Calculated properties

HSE06 run on Sr4Mg4Ga3Sn [Pm] finished: calculated electronic band gap = 0.00 eV
r2SCAN run on Hf2Co6C [#225], ferromagnetic (111) planes stacked antiferromagnetically finished: electronic DOS in a window of about ±0.2 eV centered on the Fermi energy = 0.573 states/eV per atom, maximum site-projected spin moment = 0.464 Bohr magnetons
DD-RSH-CAM run on CsSbTe2 [#160], sheared by +3.6% between the [0001] and [11-20] axes finished: calculated smallest direct gap = 1.625 eV
r2SCAN run on Au2SnSb [#123], ε_[110] = +1.6%, uniaxial finished: unit cell dimension a = 4.057 Å, lattice constant c = 5.675 Å, D_calc = 11.28 g/cc, mean nearest-neighbour (NN) spacing = 2.837 Å, minimum distance from Sn to its nearest neighbors = 2.837 Å, longest Sn–X distance (X = first-shell neighbor) = 2.894 Å
rVV10 run on C5F2BrI2N [#14] finished: D_calc = 3.455 g/cc, mean nearest-neighbour (NN) spacing = 1.545 Å, unit cell dimension a = 7.092 Å, lattice parameter b = 13.15 Å, lattice constant c = 10.66 Å, lattice angle β of the conventional cell = 120.5 deg
r2SCAN+D3(BJ) run on C2H3As [Cmc21] finished: volume = 13.9 A^3/atom
r2SCAN run on Ca4Ni4Si3Ge [#146] finished: E_f = -0.58 eV atom⁻¹
r2SCAN run on Cu4AgSn [#12] finished: D_calc = 9.360 g/cc, mean nearest-neighbour (NN) spacing = 2.597 Å, unit cell dimension a = 9.002 Å, lattice parameter b = 3.508 Å, lattice constant c = 5.696 Å, lattice angle β of the conventional cell = 108.5 deg